{"formula": "clean (110) surface of InP", "case": "neutral Al atom on In's site, 1.47 nm² cell", "xc": "r²SCAN+rVV10", "mean length of the Al atom's bonds to the host (in the top atomic layer) [Å]": 2.34, "mean length of the Al atom's bonds to the host (in the second atomic layer) [Å]": 2.40, "mean length of the Al atom's bonds to the host (in the third atomic layer) [Å]": 2.40, "mean length of the Al atom's bonds to the host (in the fourth atomic layer) [Å]": 2.40, "mean length of the Al atom's bonds to the host (in the sixth atomic layer) [Å]": 2.40}
{"formula": "hydroxylated (-111)-oriented monoclinic HfO2 surface with 2.3 × 10¹⁴ terminal and 2.3 × 10¹⁴ bridging OH per cm²", "case": "band of the wag of H bonded to Hf and Si (mixed with the bend of SiH bonded to Hf and two O; bend of OH bonded to two Hf; the higher in wavenumber of 2 such; one mode per cell) at the reacting site after the step O-H* + SiH3(NSi2H6) → O-SiH3* + disilazane, 1.3 nm² cell", "xc": "r²SCAN+rVV10", "remark": "not checked against measurements; the product may have lower forms", "infrared intensity (per cell, field normal to the surface) [km/mol]": 0.1}
{"formula": "cubic InP", "sg": "F-43m", "case": "S–O complex (S_P–O_P), charge +1, spin 1/2, about Cs symmetry, nucleus: S with 4 In at 2.63 to 2.72 Å, part of the defect, 2.72 Å from the atom with the most spin", "xc": "PBEsol on HSE06 geometries", "remark": "this charge is never the stable one; the isotropic part lacks core polarization", "isotropic ³³S hyperfine coupling a [MHz]": 12.3, "axial ³³S hyperfine coupling b (A∥ = a + 2b) [MHz]": 1.93}
{"formula": "dehydrated amorphous SiO2 surface exposing strained silicon atoms and bearing 1.4 free OH groups per square nanometer", "case": "Sn atom (bonded to 4 N, and to O of the surface) of intact adsorbed Sn(NMe2)4, coverage 0.69 per nm²", "xc": "HSE06 ΔSCF on r²SCAN+rVV10 geometries", "remark": "not checked against measurements; one small patch, and a learned potential made the glass; the surface is metastable, as it has a lower form", "core-level Sn 3d5/2 binding-energy shift (relative to Sn bonded to 4 N in gaseous Sn(NMe2)4) [eV]": 1.45}
{"formula": "bare p(2×2) buckled-dimer (100) surface of silicon modified by adding 0.8 HBr per square nanometer", "case": "recoil ejection of SiBr from the surface, kick along the outward normal to the group SiBr as a whole, which has 3 Si-Si bonds to the surface and whose Si lies 2.09 Å below the highest atom, 1.18 nm² cell at 0 K", "xc": "RPBE on r²SCAN geometries", "remark": "the same calculation in r2SCAN missed its lab check on differences between elements' cohesive energies", "frozen-atom removal energy (to take neutral SiBr far away with every atom frozen) [eV]": 5.54}
{"formula": "aqueous [Ce(C7H5O2)(H2O)7]²⁺", "case": "capped square antiprismatic, doublet, ligand bound by 2 carboxyl O; ligand, in any protonation state: benzoate", "xc": "B3LYP-D4/C-PCM with no outer waters", "highest harmonic wavenumber [cm-1]": 3842}
{"formula": "amorphous In-Ga-Zn oxide (In:Ga:Zn = 2:3:1)", "case": "Zn atom (bonded to 5 O; 2.85 Å from the defect) at interstitial H (charge +1; as a hydroxyl; nearest metals Ga at 2.4 Å, Ga at 2.5 Å, Ga at 2.6 Å, In at 2.8 Å and Zn at 2.8 Å)", "xc": "LAK on r²SCAN geometries", "remark": "such values missed their lab check; a learned potential made the glass; the sign means little, as η is near 1", "quadrupole coupling C_Q of ⁶⁷Zn [MHz]": 12.5}
{"formula": "clean hexagonal La2O3(0001)", "case": "band of the antisymmetric deformation of CH3 bonded to N (mixed with the umbrella of CH3 bonded to N; 4 modes per cell) at the reacting site after the step SiMe3(NMe2) → SiMe3* + NMe2*, 1.2 nm² cell", "xc": "r²SCAN+rVV10", "remark": "such values missed their lab check in r2SCAN+rVV10; the product may have lower forms", "harmonic wavenumber of the band's lowest mode [cm-1]": 1455, "harmonic wavenumber of the band's highest mode [cm-1]": 1501}
{"formula": "surface step SiH3CH3(ads) → CH3(ads) + SiH3(ads) on Co/Si-terminated CoSi(100) with a preadsorbed Cp coverage of 1.9 nm⁻²", "case": "1.56 nm² cell", "xc": "harmonic transition-state theory on RPBE//rev-vdW-DF2", "remark": "it may split as it lands", "log10 of the forward rate constant in s⁻¹ (200 °C)": -1.5, "log10 of the forward rate constant in s⁻¹ (300 °C)": 0.8, "log10 of the forward rate constant in s⁻¹ (400 °C)": 2.5}
{"formula": "germanium-doped wurtzite ZnO (2.08% of the cation sites) with 2.08% compensating cation vacancies", "case": "stress-free, one quasi-random Zn46GeO48 cell, uniform polarization reversal through the layered hexagonal structure", "xc": "r²SCAN", "remark": "the same calculation in r2SCAN+rVV10 missed its lab check; real films switch at far lower fields", "intrinsic coercive field from the path's steepest slope (forward) [MV/cm]": 17.7, "intrinsic coercive field from the path's steepest slope (backward) [MV/cm]": 17.7}
{"formula": "InGaZnO4 in the amorphous phase", "case": "O atom (of those within 4 Å) whose 1s level changes most at an O vacancy (charge +2)", "xc": "r²SCAN with half a core hole", "remark": "such values missed their lab check; a learned potential made the glass; some sites include a lasting rearrangement of the glass", "shift of the centroid of the O K-edge absorption (relative to the same atom without the defect, mean over 71 sites) [eV]": -0.16, "shift of the centroid of the O K-edge absorption (relative to the same atom without the defect, lowest of 71 sites) [eV]": -0.80, "shift of the centroid of the O K-edge absorption (relative to the same atom without the defect, highest of 71 sites) [eV]": 0.54, "scatter (1σ) of the shift of the centroid of the O K-edge absorption (over 71 sites) [eV]": 0.31, "shift of the centroid of the O K-edge absorption (relative to the same atom without the defect, mean over the 5 sites where it's bonded to 2 In and 1 Ga) [eV]": -0.28}
{"formula": "the reaction Ru(C2H5)Cp(CO)2* + H* → Ru(C2H5)(CO)2* + CpH* on Ru(10-15) precovered with 11.8 H per nm²", "case": "1.69 nm² cell", "xc": "harmonic transition-state theory on r²SCAN+rVV10//rev-vdW-DF2", "remark": "the same calculation in rev-vdW-DF2 missed its lab check on clean surfaces' barriers; only an estimate, as no saddle converged; may be too fast, as any rise to the separated fragments isn't counted", "log10 of the forward rate constant in s⁻¹ (200 °C, per site at unit coverages)": -15.0, "log10 of the forward rate constant in s⁻¹ (300 °C, per site at unit coverages)": -9.8, "log10 of the forward rate constant in s⁻¹ (400 °C, per site at unit coverages)": -6.2}
{"formula": "beta-Ga2O3", "sg": "C2/m", "case": "substitutional P on the O site, on the O site with 3 Ga neighbours at a mean 1.91 Å, net spin 1 μB at charge +2 and 0 μB at charge +1, in a metastable form at charge +1", "xc": "HISS + one-dimensional multiphonon theory with HSE06 coupling", "remark": "one charge is never the lowest (negative U); other routes probably dominate; such values missed their lab check badly, and real capture can be far faster", "direct multiphonon capture cross-section at 300 K (electron capture at charge +2) [cm²]": 1.8e-18}
{"formula": "non-crystalline In-Zn oxide of metal composition In:Zn = 1:2", "case": "Zn atom (with a share of the trapped electrons; neighbours O at 1.92 and 1.98 Å; nearest metal Zn at 2.40 Å; 2.07 Å from the defect) at an O vacancy holding one H (charge -1; as H on metal; the missing O was bonded to 1 In and 3 Zn; nearest metals Zn at 1.9 Å, Zn at 2.1 Å, In at 2.3 Å, Zn at 2.4 Å and Zn at 2.8 Å)", "xc": "r²SCAN", "remark": "a learned potential made the glass; it may ionize in a larger cell; metals trap two of the electrons, and in HSE06 such forms are almost never as stable as charge +1", "gain of s electrons in the atom's sphere (relative to the same atom without the defect)": 0.11}
{"formula": "Y2O3 glass", "case": "one Ar atom, at one cell's bottleneck, centred 1.89 Å from the nearest atom of the undisturbed glass, closest contact Ar to O 2.43 Å", "xc": "rev-vdW-DF2 on r²SCAN+rVV10 geometries", "remark": "not checked against measurements; a learned potential made the glass; bonds of the glass change; the gas only turns or shifts at the saddle; the barrier is only a lower bound for its path; a lower path may be missing", "barrier to permeation (highest point of the easiest path through the glass, relative to the free gas) [eV]": 4.02, "barrier to diffusion (highest point of the easiest path through the glass, relative to the lowest site) [eV]": 2.83}
{"formula": "amorphous InGaZnO_x (In/Ga/Zn molar ratio 1/4/1)", "case": "O atom (bonded to 1 In, 2 Ga and 1 Zn; 2.57 Å from the defect) at an O vacancy (charge 0; the missing O was bonded to 1 In, 2 Ga and 1 Zn; nearest metals Ga at 1.5 Å, Zn at 1.7 Å, Ga at 2.3 Å, In at 2.3 Å and Ga at 3.5 Å)", "xc": "LAK on r²SCAN geometries", "remark": "such values missed their lab check; a learned potential made the glass", "quadrupole coupling C_Q of ¹⁷O [MHz]": -2.87}
{"formula": "a single Pd adatom on two layers of pseudomorphic Pd on W(110)", "xc": "r²SCAN+rVV10", "remark": "the added element's arrangement is assumed", "distance to the nearest Pd atom (at its lowest site) [Å]": 2.57, "height above the clean surface's outermost atom (at its lowest site) [Å]": 1.69, "Bader charge (at its lowest site) [e]": 0.01, "magnitude of its Hirshfeld spin moment (at its lowest site) [μB]": 0.00}
{"formula": "bare Cu(110)", "case": "O atom (in CO; bonded to C) of the adsorbed product of the step CoCp(CO)2 → Co(C5H5)(CO)* + CO*, coverage 0.93 per nm²", "xc": "r²SCAN+rVV10", "remark": "the product may have lower forms", "bond length O-C [Å]": 1.14, "height above the adsorbate-free surface's top heavy atom [Å]": 3.0}
{"formula": "monoclinic ScAl7N8", "sg": "Cm", "case": "substitutional Pb on the Sc site, an ordered alloy", "xc": "G0W0 from r²SCAN + r²SCAN relaxation energies", "remark": "spin-orbit coupling matters here, and is left out; a charge may not be stable; the host's gap may be too narrow; not converged with the cell's size; not checked against measurements", "transition level above valence band (+1/0) [eV]": 3.97, "transition level above valence band (0/-1) [eV]": 4.05}
{"formula": "Si3H8 adsorbate on Si-terminated NiSi2(111) bearing 8.7 Cl atoms nm⁻²", "case": "1.15 nm² cell", "xc": "r²SCAN+rVV10//rev-vdW-DF2", "remark": "the same calculation in rev-vdW-DF2 missed its lab check on clean surfaces; the surface itself rearranges", "adsorption energy (negative if bound) [eV]": -0.37, "change in adsorption energy from the clean surface (positive if weaker) [eV]": 0.14}
{"formula": "activated complex for hydrogen diffusion into the scandium-terminated (010) face of ScSi", "case": "axes c < a < b, the most weakly bound atom of an adsorbed layer of 10.3 H atoms/nm² (6 per cell), with the others left on the surface, between its most stable site on the surface and that up to 2.15 Å deep", "xc": "rev-vdW-DF2", "vibrational frequency of H in the fixed host (lower of two modes across the path) [cm⁻¹]": 1155, "vibrational frequency of H in the fixed host (higher of two modes across the path) [cm⁻¹]": 1521}
{"formula": "the gas-phase protolysis SiHCl(OH)2 + H2O → SiH(OH)3 + HCl", "xc": "r²SCAN-D4//ωB97X-D3(BJ)", "reaction enthalpy at 298 K [kJ/mol]": -9.5}
{"formula": "zinc-blende GaP", "sg": "F-43m", "case": "Zn on Ga's site next to Zn on Ga's site, charge -1, spin 1/2, about C2v symmetry, nucleus: P with 2 Ga at 2.32 Å and 2 Zn at 2.39 Å, with the most spin", "xc": "HSE", "remark": "probably depends on the cell's size; the isotropic part lacks core polarization", "principal ³¹P hyperfine value (smallest in size) [MHz]": -53.0, "principal ³¹P hyperfine value (middle in size) [MHz]": -55.5, "principal ³¹P hyperfine value (largest in size) [MHz]": 226}
{"formula": "HfZrO4", "sg": "Pc", "case": "C–C complex (C_O–C_O), polar orthorhombic phase, Hf and Zr in alternate (001) planes, charge +1, spin 1/2, on the O site with 2 Hf and 2 Zr at a mean 2.19 Å and the O site with 2 Hf and 2 Zr at a mean 2.19 Å, about C1 symmetry, nucleus: Hf with 7 O at 2.05 to 2.26 Å, 4.72 Å from the atom with the most spin", "xc": "DD-PBE0 on HSE06 geometries", "remark": "this charge is never the stable one", "net spin on the atom (in its Voronoi cell) [electrons]": 0.004}
{"formula": "the reaction SiH2I2* → SiH2I* + I* on Si-terminated tetragonal MoSi2(112) precovered with 1.8 C6H6 per nm²", "case": "1.65 nm² cell", "xc": "r²SCAN+rVV10//rev-vdW-DF2", "remark": "the same calculation in rev-vdW-DF2 missed its lab check on clean surfaces' barriers; the clean surface's cell may differ in width", "energy of the transition state less that on the clean surface, both relative to the gas [eV]": 0.15}
{"formula": "w-Al0.67Sc0.33N(0001) capacitor (Mo(110) electrodes, shorted, V = 0)", "case": "8 cation planes thick, ordered alloy with zigzag chains of the rarer cation, bcc Mo strained to fit the film, abrupt single-domain model, with 1/3 H added for each outermost cation at its top interface, polarized away from the top interface, at the interface that the polarization points away from", "xc": "r²SCAN+rVV10", "remark": "not checked against measurements", "areal density of contacts from the film's Al to the electrode's Mo [per nm²]": 13.3, "shortest length of contacts from the film's Al to the electrode's Mo [Å]": 2.75, "mean length of contacts from the film's Al to the electrode's Mo [Å]": 3.00, "areal density of contacts from the film's Sc to the electrode's Mo [per nm²]": 12.1, "shortest length of contacts from the film's Sc to the electrode's Mo [Å]": 2.77, "mean length of contacts from the film's Sc to the electrode's Mo [Å]": 3.23}
{"formula": "Al–P bond cleavage in AlCl2(H2O)-PH2 (a cluster model of AlP) by HF in aqueous solution", "case": "3 further explicit waters, etchant at 1 mol/L, a path on which the metal first binds the new group", "xc": "ωB97M-V/SMD//B3LYP-D4", "remark": "this method missed its lab check; the metal has fewer neighbors than in many solids, so may react far more easily than its film; the metal may hold too few waters; ωB97M-V's barriers on metals are below measured ones", "gas-phase electronic part of the Gibbs energy barrier at 25 °C [kJ/mol]": 68.9, "continuum solvation part of the Gibbs energy barrier at 25 °C [kJ/mol]": -9.1, "zero-point part of the Gibbs energy barrier at 25 °C [kJ/mol]": -1.7, "thermal enthalpy part of the Gibbs energy barrier at 25 °C [kJ/mol]": -0.4, "entropic (-TΔS) part of the Gibbs energy barrier at 25 °C [kJ/mol]": 0.4}
{"formula": "cubic Mo3Al", "sg": "Pm-3n", "case": "freestanding 0.61 nm thick membrane with (110) surface orientation, made, 7 atomic layers, both faces Mo-terminated and cut 0.87 Å above the next Al layer", "xc": "PBEsol on rescaled r²SCAN geometries", "remark": "not checked against measurements", "excess energy over the bulk crystal (0 K, surplus atoms referred to Al metal) [eV/atom]": 0.864, "excess energy per nominal surface area (0 K, surplus atoms referred to Al metal) [J/m²]": 2.83}
{"formula": "Al(111) surface alloy with 25 at.% Mn in the outermost layer", "xc": "GGA-PBEsol", "remark": "the added element's arrangement is assumed", "d-band centre of top-layer Mn relative to the Fermi level [eV]": -0.47}
{"formula": "non-crystalline In-Zn oxide of metal composition In:Zn = 5:1", "case": "O atom (bonded to 4 In; 3.99 Å from the defect) at interstitial H (charge -1; as H on metal; nearest metals In at 1.9 Å, In at 2.0 Å, In at 2.8 Å, Zn at 3.0 Å and In at 3.2 Å)", "xc": "r²SCAN", "remark": "such values missed their lab check; a learned potential made the glass; usually not the lowest form at this charge; includes a lasting rearrangement of the glass; the sign means little, as η is near 1", "quadrupole coupling C_Q of ¹⁷O [MHz]": -2.47, "field-gradient asymmetry η": 0.95}
{"formula": "hexagonal Pd2Si", "sg": "P-62m", "case": "substitutional Os on the Si site, the lowest of the inequivalent sites", "xc": "RPBE on r²SCAN geometries", "remark": "not checked against measurements", "solution energy (against bulk Os and bulk Si) [eV]": 3.93}
{"formula": "AlH(CH3)2* on Al/Co-terminated CoAl(110) precovered with 6.6 CO/nm²", "case": "0.91 nm² cell", "xc": "r²SCAN+rVV10//rev-vdW-DF2", "remark": "the same calculation in rev-vdW-DF2 missed its lab check on clean surfaces; the slab's lower magnetic state isn't used", "adsorption energy (negative if bound) [eV]": -2.39}